1. trigonal GaAl2BAs4 [P3m1]: PBEsol elastic stiffness constant C44 35.68 GPa, ν (Hill average) 0.266, empirically estimated Vickers hardness 6.618 GPa, speed of sound (longitudinal, polycrystalline) 5.582 km s⁻¹, transverse sound velocity v_t of the polycrystalline aggregate 3.154 km s⁻¹, Θ_D (elastic) 381.9 K
2. trigonal Cd3ZnS3Te [P3m1]: BEEF-vdW elastic stiffness constant C44 11.96 GPa, ν (Hill average) 0.355, speed of sound (longitudinal, polycrystalline) 3.700 km s⁻¹, transverse sound velocity v_t of the polycrystalline aggregate 1.753 km s⁻¹, Θ_D (elastic) 194.6 K